Simulation summary

According to DFT-PBEsol, monoclinic ordered Si₀.₅Ge₂.₅N₄ (Pm) ([001]–[010] shear strain: +1.8%) has an effective mass of electrons of 0.28 mₑ. At the MACE-MPA-0 (machine-learned potential) level, orthorhombic ordered Sn₀.₁Si₀.₄Ge₀.₅ (Imm2) shows a Hill-averaged shear modulus G_H of 37.14 GPa, a Young's modulus (Voigt–Reuss–Hill average) of 95.49 GPa, an isotropic Poisson ratio (VRH) of 0.286, an empirically predicted hardness H_V of 5.608 GPa, a longitudinal sound velocity v_l (polycrystalline) of 5.382 km s⁻¹ and an aggregate shear-wave velocity V_S of 2.948 km s⁻¹. At the DFT (r2SCAN) level, orthorhombic PbHg₂Zn₃Se₆ (Pmm2) (cell parameters taken from CdHg₂Zn₃Se₆) shows a strong-absorption onset (α = 10 μm⁻¹) of 2.123 eV, a spectral reflectance at 589 nm of 29.77 %, a refractive index n (λ = 589 nm) of 3.337, a 589 nm extinction coefficient of 0.444, a refractive index n (λ = 193 nm) of 1.900 and a 193 nm extinction coefficient of 1.841. At the DFT-PBEsol level, monoclinic Ag₂SnSbSe₄ (P2/m) (cell parameters taken from Ag₂SnSbTe₄) shows a density of electronic states g(E) within roughly 0.2 eV on either side of the Fermi level of 0.279 states/eV per atom.